{"formula": "Y5Si3", "sg": "P63/mcm", "case": "Ta substituting for Y (15-fold site), 1 in 20", "xc": "DFT-r2SCAN", "D(E) averaged from about 0.4 eV below to about 0.4 eV above E_F [states/eV per atom]": 0.579}
{"formula": "GeSb2S4", "sg": "#160", "case": "point defect v_{S}× (site 1 of 4), 28-atom cell, μ_i = μ_i(pure element)", "xc": "DFT-r2SCAN", "remark": "doubtful: it includes the strain energy of another functional's geometry", "formation energy E_f [eV]": 1.55}
{"formula": "ScAg8", "sg": "#139", "xc": "PET-OMat-S (machine-learned potential)", "bulk modulus B [GPa]": 87}
{"formula": "BaAu2O2", "sg": "I41/amd", "case": "neutral Ba vacancy, 30-atom cell, from the pure elements", "xc": "r2SCAN+SOC", "formation energy E_f [eV]": 6.08}